Within r2SCAN+D4, ZrY$_{5}$N$_{4}$F$_{4}$ [#166] is found to have a spectral width of the transparent region above the lowest plasmon frequency of 0.00 eV, a bandwidth of hyperbolic dispersion of 1.48 eV, a CIELAB chroma C*$_{ab}$ of 12, a CIE 1976 lightness (L*) of 69, a color coordinate a* of -3 and a b* of 11.
a (201)-oriented TaKSb$_{2}$O$_{6}$ surface [#205] was studied in DFT (r2SCAN), where its surface energy γ equals 0.73 J/m2.
KNbO$_{2}$ (potassium niobium oxide) [#187] was studied in DFT (r2SCAN), where its modulus of rigidity equals 96 GPa and its modulus of elasticity equals 238 GPa.
SrNdGaGeO6 [P-1] was studied in DFT (r2SCAN), where its atomic volume equals 11.3 Å³/atom.
Within DFT (r2SCAN), 1T-TiSe$_{2}$ is found to have a majority-minus-minority spin polarisation of the current of 0.00 %, a minimum plasma frequency over all directions of 0.89 eV, a maximum plasma frequency over all directions of 2.31 eV, a ρλ of 55.6 10⁻¹⁶ Ω m², a ρλ along the best axis of 41.7 10⁻¹⁶ Ω m² and a resistivity–mean free path product along the least favorable axis of 166.5 10⁻¹⁶ Ω m².
Y$_{4}$BiTe$_{3}$ (yttrium bismuth telluride) [#221] was studied in DFT (PBEsol), where its ΔH$_{f}$ equals -1.29 eV per atom.
TlPb4LaSe6 [I41/amd] (temperature: 600, bands: hse06, carriers: holes, doping: 19) was studied in AMSET without the carriers' screening of phonons (r2SCAN's bands fitted to HSE06's, with spin-orbit coupling), where its μ$_{p}$ at 600 K from AMSET equals 12 cm²/Vs, its AMSET-calculated p-type mobility at 600 K along the axis with the second-highest mobility equals 18 cm²/Vs, its polar optical phonon (POP) fraction of intrinsic hole scattering at 600 K equals 96 %, its polar optical phonon scattering rate of holes in the pure crystal at 600 K equals 264.0 per ps, its AMSET-calculated mobility at 600 K for a hole concentration of 10¹⁹ cm⁻³ equals 12 cm²/Vs and its AMSET electrical conductivity at 600 K for a hole concentration of 10¹⁹ cm⁻³ equals 23 S/cm.
3R-TaS$_{2}$ was studied in DFT (r2SCAN), where its spectral width of the transparent region above the lowest plasmon frequency equals 0.79 eV, its bandwidth of hyperbolic dispersion equals 0.75 eV, its CIELAB chroma C*$_{ab}$ equals 8, its CIE 1976 lightness (L*) equals 55, its color coordinate a* equals 3 and its b* equals -8.